| Formula | Symmetry | System | Theory | Remark | Result |
|---|---|---|---|---|---|
| bixbyite In2O3 | Ia-3 | Si on In's site next to interstitial H, charge +2, C1 symmetry, local vibrational mode: the 2nd highest of 7, a bend or wag of H across its bond to O | DFT-r2SCAN | - | share of the mode's kinetic energy (on the defect's H) 0.94; share of the mode's kinetic energy (on an O 0.98 Å from the defect's H) 0.04; angle of the motion from a ⟨110⟩ direction (for the defect's H) 26 degrees |
| InGaZnO4 | P2/m | F on O's site next to N on O's site, Ga and Zn ordered in rows, charge 0, C1 symmetry, local vibrational mode: the only one | DFT-r2SCAN | - | share of the mode's kinetic energy (on the defect's N) 0.79; share of the mode's kinetic energy (on a Ga 1.86 Å from the defect's N) 0.05 |
| quartz (silicon dioxide) | P3221 | potassium interstitial defect complexed with a carbon atom occupying a silicon lattice site, charge +1, C1 symmetry, local vibrational mode: the 4th highest of 4, in a phonon gap | DFT-r2SCAN | may depend on the cell's size and k-points | share of the mode's kinetic energy (on an O 1.36 Å from the defect's C, the lower in share of 2 such) 0.03 |
| 4H-SiC | P63mc | interstitial N next to interstitial N, 4H polytype, charge -2, Cs symmetry, local vibrational mode: the 5th highest of 6 found about its light atoms, in a phonon gap | DFT-r2SCAN | further local modes may be missing | share of the mode's kinetic energy (on a nearby C, the highest in share of 3 such) 0.15; share of the mode's kinetic energy (on the other of the defect's two N) 0.15; share of the mode's kinetic energy (on a Si 1.74 Å from the defect's N) 0.14; share of the mode's kinetic energy (on a C 1.44 Å from the defect's N) 0.09; share of the mode's kinetic energy (on a nearby C, the 2nd highest in share of 3 such) 0.04; share of the mode's kinetic energy (on one of the defect's two N) 0.04 |
| α-gallium(III) nitride | - | hydrogen interstitial defect complexed with a beryllium atom occupying a gallium lattice site, charge 0, C3v symmetry, local vibrational mode: the 2nd highest of 5, shared by the defect's H and Be, 2-fold degenerate | DFT-r2SCAN | - | share of the mode's kinetic energy (on the defect's H) 0.33; share of the mode's kinetic energy (on the defect's Be) 0.30; share of the mode's kinetic energy (on an N 1.01 Å from the defect's H) 0.11; share of the mode's kinetic energy (on an N 1.70 Å from the defect's Be, the higher in share of 2 such) 0.05; share of the mode's kinetic energy (on an N 1.70 Å from the defect's Be, the lower in share of 2 such) 0.05; share of the mode's kinetic energy (on an N 1.71 Å from the defect's Be) 0.04 |
| HZO | Pc | nitrogen atom occupying an oxygen lattice site complexed with a carbon atom occupying an oxygen lattice site, polar orthorhombic phase, Hf and Zr in alternate (001) planes, charge +1, at a 4-fold site of O, C1 symmetry, local vibrational mode: the only one, mainly a stretch of N-C | DFT-r2SCAN | - | share of the mode's kinetic energy (on the defect's C) 0.54; share of the mode's kinetic energy (on the defect's N) 0.46 |
| silicon-I | - | substitutional carbon complexed with substitutional bismuth, charge -1, Cs but nearly C3v symmetry, local vibrational mode: the 2nd highest of 2 | DFT-r2SCAN | - | share of the mode's kinetic energy (on the defect's C) 0.80; share of the mode's kinetic energy (on a Si 1.90 Å from the defect's C) 0.11; share of the mode's kinetic energy (on a Si 1.88 Å from the defect's C, the higher in share of 2 such) 0.04; share of the mode's kinetic energy (on a Si 1.88 Å from the defect's C, the lower in share of 2 such) 0.04; angle of the motion from a ⟨111⟩ direction (for the defect's C) 21 degrees |
| monoclinic hafnia | P21/c | hydrogen interstitial defect complexed with a silicon atom occupying a hafnium lattice site, charge +1, C1 symmetry, local vibrational mode: the 6th highest of 6, a bend or wag of H across its bond to O | DFT-r2SCAN | may lie within the host's longitudinal optical band | share of the mode's kinetic energy (on the defect's H) 0.79; share of the mode's kinetic energy (on an O 0.99 Å from the defect's H) 0.12 |
| zincblende indium(III) phosphide | - | hydrogen interstitial defect complexed with a carbon atom occupying a phosphorus lattice site, charge 0, C3v symmetry, local vibrational mode: the 4th highest of 4 | DFT-r2SCAN | - | share of the mode's kinetic energy (on the defect's C) 0.81; share of the mode's kinetic energy (on the defect's H) 0.06; angle of the motion from a ⟨111⟩ direction (for the defect's C) 0 degrees |
| zincblende SiGe | - | oxygen interstitial defect complexed with a hydrogen interstitial defect, an ordered alloy, charge -1, Cs symmetry, local vibrational mode: the 7th highest of 8, in a phonon gap | DFT-r2SCAN | - | share of the mode's kinetic energy (on a Si 1.60 Å from the defect's H) 0.34; share of the mode's kinetic energy (on the defect's O) 0.26; share of the mode's kinetic energy (on a nearby Si) 0.14; share of the mode's kinetic energy (on a nearby Ge, the higher in share of 2 such) 0.04; share of the mode's kinetic energy (on a nearby Ge, the lower in share of 2 such) 0.04; share of the mode's kinetic energy (on a Ge 1.81 Å from the defect's O) 0.02 |
| β-silicon nitride | - | phosphorus atom occupying a silicon lattice site complexed with a carbon atom occupying a silicon lattice site, charge -1, C1 symmetry, local vibrational mode: the 4th highest of 5, in a phonon gap | DFT-r2SCAN | - | share of the mode's kinetic energy (on a nearby Si) 0.19; share of the mode's kinetic energy (on an N 1.54 Å from the defect's P) 0.17; share of the mode's kinetic energy (on an N 1.68 Å from the defect's P) 0.17; share of the mode's kinetic energy (on the defect's P) 0.10; share of the mode's kinetic energy (on an N 1.69 Å from the defect's P) 0.03; share of the mode's kinetic energy (on an N 1.70 Å from the defect's P) 0.03 |
| alpha-Al2O3 | R-3c | F on O's site next to interstitial H, charge -2, C1 symmetry, local vibrational mode: the highest of 3, an asymmetric Al-H-Al stretch | DFT-r2SCAN | - | share of the mode's kinetic energy (on the defect's H) 0.98; angle of the motion from the c axis (for the defect's H) 4 degrees |